Calculations on the reaction RuCp2(g) + 15/4 Al(CH3)3(g) → RuAl(s) + 11/4 AlCp(g) + 15/2 CH4(g) with r²SCAN+rVV10//rev-vdW-DF2 (remark: this method missed its lab check, putting depositions too far uphill) yield a ΔE_rxn (electronic) of -1.61 eV, a Gibbs free energy change at 200 °C for gaseous reactants and products each at 1 bar of -3.91 eV, a Gibbs free energy change at 300 °C for gaseous reactants and products each at 1 bar of -4.39 eV and a Gibbs free energy change at 400 °C for gaseous reactants and products each at 1 bar of -4.84 eV.

Calculations on a fluorine interstitial defect in rhombohedral perovskite lanthanum aluminate with r²SCAN with HSE06 band edges (remark: a lower state may be missing; such peaks were too low in GaN) yield a peak emission energy Eem for electron capture at charge 0 (if radiative) of 1.34 eV.

With r2SCAN, we obtain for one impact of a neutral 15 eV Ar atom on non-crystalline SiO2 with F, in reconstructed form (incident along the normal, aimed at a point 0.1 Å from the highest atom, which is F, on a line that passes 0.10 Å from F 0.8 Å above the top and 1.02 Å from Si 0.4 Å below the top, slab at 0 K) (remark: not checked against measurements; a longer run might end differently; one trajectory, not a mean; a learned potential made the glass) a long-term energy change, relaxed Ar-bearing slab and sputtered species at rest, relative to the intact slab plus the free Ar projectile of 3.82 eV.

With PBEsol ΔSCF on r²SCAN+rVV10 geometries, we obtain for a surface W atom (bonded to 10 W, and to N of the adsorbate; 0.1 Å above the adsorbate-free surface's top heavy atom) beside intact adsorbed HNMe2 on uncovered (110) face of tungsten (surface coverage 0.88 nm⁻²) (remark: its lab check passed, but had no case like this) a W 4f7/2 BE (vs. EF, one-point calibration to experiment) of 31.33 eV and a W 4f7/2 BE shift from the substrate signal of -0.06 eV.

Calculations on Mn substituting for Ni at the Σ5 (210)[001] symmetric tilt grain boundary in fluorite NiSi2 (on the Ni site under the strongest compression, 1 solute/1.30 nm²) with r2SCAN (remark: not checked against measurements) yield an E_seg vs. substitutional solute in bulk NiSi2 (E_seg < 0: segregation favored) of 0.96 eV.

Calculations on the reaction Zn(C2H5)2(g) + H* → ZnC2H5* + C2H6(g) (exchange with a surface group; the molecule's C atom bonds to the surface group's H atom, and the rest of the molecule stays on the surface) at a surface P atom on H-capped (2×2) GaP(001) (all dimers bearing one H, surface cell of 1.18 nm²) with r²SCAN+rVV10 yield a change in the slab's outward dipole per supercell on going from the initial surface to the saddle point of 0.02 e Å, a Hirshfeld charge at the TS geometry of the P atom taking part in the reaction of -0.06 e, a Hirshfeld charge at the TS geometry of the H atom taking part in the reaction of 0.00 e, a Hirshfeld charge at the TS geometry of the Zn atom taking part in the reaction of 0.34 e, a Hirshfeld charge at the TS geometry of the C atom taking part in the reaction of -0.15 e and a difference in surface-normal dipole per cell, reacted surface without any gaseous product minus the step's starting surface (positive towards the vacuum) of 0.14 e Å.

Calculations on H3O⁺-assisted hydrolysis of Si(OH)3–OSi(OH)3 (a cluster mimicking SiO2) at the Si–O bond in water (6 added explicit waters, c(etchant) = 1 mol/L, along the associative path) with ωB97M-V/C-PCM//B3LYP-D4 (remark: this method missed its lab check; a lower path may exist; probably too high, as the hydronium must stay beside the bond) yield a Gibbs free energy of activation ΔG‡ at 25 °C for the greatest climb from the reactants or any previously reached minimum of 80.1 kJ/mol and a base-10 logarithm of the per-bond Eyring rate in s⁻¹ at 25 °C and an etchant concentration of 1 mol L⁻¹ of -1.2.

With RPBE on r²SCAN geometries, we obtain for vacancy-mediated migration of ruthenium in Pd2Si (palladium silicide) (space group P-62m, No. 189) (substitutional on the Pd site, paired with V_Pd) (remark: the same calculation in r2SCAN missed its lab check) a Q at fixed vacancy concentration of 1.25 eV.